{"formula": "CsPd2H", "sg": "Fd-3m", "xc": "DFT-r2SCAN", "net spin moment [μB per atom]": 0.00}
{"formula": "Na₂LiGa₃I₁₂", "sg": "P2₁2₁2₁, No. 19", "xc": "r2SCAN+rVV10", "net spin moment [μB per atom]": 0.00}
{"formula": "LiHfON", "sg": "Pmmn, No. 59", "xc": "r2SCAN+D4", "atomic volume [Å³/atom]": 10.6}
{"formula": "Cd₃(BO₃)₂ (cadmium orthoborate)", "sg": "R3̄c, No. 167", "xc": "DFT-r2SCAN", "high-frequency dielectric constant ε∞ (r2SCAN)": 3.71}
{"formula": "Ba₂CaCl₆", "sg": "P6̄2m, No. 189", "xc": "r2SCAN, of the electrons alone, at long wavelengths", "index of refraction": 1.783, "Δn": 0.027}
{"formula": "Ba₅Au₂O₈", "sg": "I4/mmm, No. 139", "xc": "DFT-r2SCAN", "atomic volume [Å³/atom]": 17.5}
{"formula": "Zn₂P₂S₆ (zinc phosphorus trisulfide)", "sg": "C2/m, No. 12", "xc": "DFT-r2SCAN", "net spin moment [μB per atom]": 0.00}
{"formula": "BaAg₂Te₂", "sg": "Pnma, No. 62", "xc": "DFT-r2SCAN", "atomic volume [Å³/atom]": 30.4}